Computed values

Formula & Symmetry & Case & Functional & Remark & Result \\
\hline
ZnGaInO4 & P2/m & nearest-neighbor O_{i}–Al_{Zn} pair, Ga and Zn ordered in rows, charge 0, spin 1/2, about C1 symmetry & DD-PBE0 on HSE06 geometries & this charge is never the stable one & total spin-up minus spin-down population of the Al atoms -0.01 electrons; total spin-up minus spin-down population of the Ga atoms 0.00 electrons; total spin-up minus spin-down population of the In atoms 0.00 electrons; total spin-up minus spin-down population of the O atoms 1.00 electrons; total spin-up minus spin-down population of the Zn atoms 0.01 electrons \\
wurtzite AlN & P6_3mc & N_{Al}, charge +3, spin 1/2, about Cs symmetry & HSE06 & - & total spin-up minus spin-down population of the Al atoms 0.01 electrons; total spin-up minus spin-down population of the N atoms 0.99 electrons \\
beta-Si3N4 & P63/m & Al on Si's site next to a vacancy of N, charge +1, spin 1/2, on the N site with 3 Si at a mean 1.73 Å, about Cs symmetry & HSE06 & this charge is never the stable one & total spin-up minus spin-down population of the Al atoms 0.09 electrons; total spin-up minus spin-down population of the N atoms 0.34 electrons; total spin-up minus spin-down population of the Si atoms 0.57 electrons \\
alpha-Al2O3 & R-3c & Zr_{Al}, charge -1, spin 1, about C3 symmetry & PBEsol on HSE06 geometries & - & total spin-up minus spin-down population of the Al atoms 0.16 electrons; total spin-up minus spin-down population of the O atoms 0.63 electrons; total spin-up minus spin-down population of the Zr atoms 1.22 electrons \\
sinoite (Si2N2O) & - & nearest-neighbor V_{O}–Al_{Si} pair, charge 0, spin 1/2, about C1 symmetry & HSE06 & this charge is never the stable one & total spin-up minus spin-down population of the Al atoms 0.20 electrons; total spin-up minus spin-down population of the N atoms 0.30 electrons; total spin-up minus spin-down population of the O atoms 0.02 electrons; total spin-up minus spin-down population of the Si atoms 0.47 electrons \\
diamond cubic Si & - & nearest-neighbor B_{Si}–Al_{Si} pair, charge -1, spin 1/2, about C3v symmetry & PBEsol on HSE06 geometries & probably depends on the cell's size & total spin-up minus spin-down population of the Al atoms 0.06 electrons; total spin-up minus spin-down population of the B atoms 0.13 electrons; total spin-up minus spin-down population of the Si atoms 0.81 electrons \\
hexagonal La2O3 & - & Al_{La}, charge -1, spin 1/2, about Cs symmetry & PBEsol on HSE06 geometries & the cell is far too small for this state & total spin-up minus spin-down population of the Al atoms 0.00 electrons; total spin-up minus spin-down population of the La atoms 0.57 electrons; total spin-up minus spin-down population of the O atoms 0.42 electrons \\
quartz (SiO2) & P3_221 & nearest-neighbor C_{Si}–Al_{Si} pair, charge 0, spin 1/2, about C1 symmetry & DD-PBE0 on HSE06 geometries & - & total spin-up minus spin-down population of the Al atoms 0.00 electrons; total spin-up minus spin-down population of the C atoms 0.00 electrons; total spin-up minus spin-down population of the O atoms 1.00 electrons; total spin-up minus spin-down population of the Si atoms 0.00 electrons \\
4H-SiC & P6_3mc & nearest-neighbor H_{i}–Al_{Si} pair, 4H polytype, charge -1, spin 1/2, on the quasi-cubic site of Si, about Cs symmetry & r²SCAN on HSE06 geometries & this charge is never the stable one & total spin-up minus spin-down population of the Al atoms 0.01 electrons; total spin-up minus spin-down population of the C atoms 0.36 electrons; total spin-up minus spin-down population of the H atoms 0.47 electrons; total spin-up minus spin-down population of the Si atoms 0.17 electrons \\
tetragonal rutile SnO2 & - & Al_{Sn}, charge +1, spin 1, about C1 symmetry & DD-PBE0 on HSE06 geometries & - & total spin-up minus spin-down population of the Al atoms -0.01 electrons; total spin-up minus spin-down population of the O atoms 2.04 electrons; total spin-up minus spin-down population of the Sn atoms -0.03 electrons \\
monoclinic Ga2O3 & - & nearest-neighbor O_{i}–Al_{Ga} pair, charge -1, spin 1/2, on the Ga site with 6 O at a mean 2.00 Å, about C1 symmetry & HSE06 & this charge is never the stable one & total spin-up minus spin-down population of the Al atoms 0.00 electrons; total spin-up minus spin-down population of the Ga atoms -0.03 electrons; total spin-up minus spin-down population of the O atoms 1.03 electrons \\
ordered Hf0.5Zr0.5O2 & Pc & Al_{Zr}, polar orthorhombic phase, Hf and Zr in alternate (001) planes, charge 0, spin 1/2, about C1 symmetry & DD-PBE0 on HSE06 geometries & a lower, rearranged state exists & total spin-up minus spin-down population of the Al atoms -0.01 electrons; total spin-up minus spin-down population of the Hf atoms -0.01 electrons; total spin-up minus spin-down population of the O atoms 1.03 electrons; total spin-up minus spin-down population of the Zr atoms -0.01 electrons \\
C & Fd-3m & Al on C's site, charge +1, spin 1, about C3v symmetry & DD-PBE0 on HSE06 geometries & probably depends on the cell's size & total spin-up minus spin-down population of the Al atoms 0.11 electrons; total spin-up minus spin-down population of the C atoms 1.89 electrons \\